First-principles data

| formula | symmetry | method | 5d orbital population per La atom (occupied states) | 4f orbital population per La atom (occupied states) | mean energy of the filled lanthanum 4f states measured from the Fermi level [eV] | 5d orbital population per Pt atom (occupied states) | mean energy of the filled platinum 5d states measured from the Fermi level [eV] | 4s orbital population per As atom (occupied states) |
|---|---|---|---|---|---|---|---|---|
| La2PtAs | Cmcm | r2SCAN+rVV10 | 2.0 | 0.2 | -2.21 | 9.0 | -3.31 | 1.5 |